Formula; Symmetry; Case; Theory; Remark; Total magnetic moment per atom [μB/atom]; expt.
WFe₂AuN; P4/mmm; -; DFT-PBEsol; not the ground state; 0.94; -
Pu₄BiP₃; Pm-3m; -; v2-sregTM; -; 2.49; -
IrCo₃; Imm2; -; DFT-HSE06; -; 1.71; -
VCdBr₄; C2/m; ↑↑ spin arrangement; r²SCAN+D3(BJ); -; 0.50; -
FeCoNi₂; I4/mmm; +2.4% (001) biaxial strain, out-of-plane dimension fixed; DFT-PBEsol; -; 1.45; -
MnCoSn; I4mm; -; WC; -; 1.55; MnCoSn (Ni2In type, P63/mmc): saturation moment per atom 0.7 μB
Sr₂FeTaO₆; P4/mmm; biaxially strained by +3% in the (001) plane; LAK; -; 0.50; -
VFe₃; Pm-3n; -; DFT-r2SCAN; doubtful; 1.39; -
TaMnNi₆; P4/mmm; -; DFT-r2SCAN; -; 0.61; -
MgFeIr; Imma; ↑↑↓↓ spin order; DFT-PBEsol; -; 0.00; -
W₃VS₆Se₂; P3m1; pressurized to 2 GPa; rVV10; -; 0.07; -
MnGeO₂; Cmc2₁; biaxially strained by -1% in the (010) plane; DFT-HSE06; -; 0.00; -
WCo₅; Amm2; -; DFT-PBEsol; -; 0.79; -
NiPd2Fe; P4/mmm; -1% biaxial strain in the (001) plane; DFT-HSE06; -; 1.32; -
Ti₄MnAu₃; P4/mmm; with the lattice vectors of Ti₄MnCu₃; DFT-PBEsol; -; 0.02; -
AgCr₄MnSe₈; F-43m; biaxially strained by -2.4% in the (001) plane; v2-sregTM; -; 1.14; -
OsTlBr6; R-3m; on the lattice of OsTlCl6; DFT (LDA); -; 0.00; -
WMn₂InB₄; Pmmm; -; HISS; -; 0.74; -
Fe₄Ni₂InGa; P-4m2; -; MS-B86bl; -; 1.28; -
U₂OsC₂; I4/mmm; biaxially strained by +2.4% in the (001) plane; DFT-r2SCAN; doubtful; 0.40; -
Ti₄Mn₃Pd; P4/mmm; uniaxially strained by +1.6% along [110]; DFT-PBEsol; -; 0.06; -
VMoS₂Te₂; R3m; -; r²SCAN+D3(BJ); -; 0.16; -
TbNiBi; F-43m; -; WC; -; 1.99; -
TaIrCoZn; F-43m; -; BLYP; -; 0.23; -
K₂SrMnV₂O₈; P-3m1; -; DFT-r2SCAN; -; 0.36; -
Co3PtCu4; P2/m; +1.6% biaxial strain in the (001) plane, other dimensions held; DFT-r2SCAN; -; 0.73; -
Mn₂FeCoC₄; I-4; -3.6% [001] uniaxial strain, lateral dimensions fixed; DFT-HSE06; -; 0.63; -
Hf₃MnPd₁₂; P4/mmm; [001], [110] shear strain component = +4.5%; rMS-RPBEl; -; 0.28; -
Co7Ni5; Pmm2; -; HISS; doubtful: the cell isn't fully relaxed; 1.55; -
MnFe₃Al₂; Cmmm; -; DFT-PBEsol; -; 0.26; -
FeTlO₃; R-3; -; DFT-PBEsol; doubtful: it relaxed to a cell whose proportions differ from the given one's by over 8%; 0.00; -
MgMnF₆; Fm-3m; ↑↑↓↓ spin order; DFT-r2SCAN; -; 0.00; -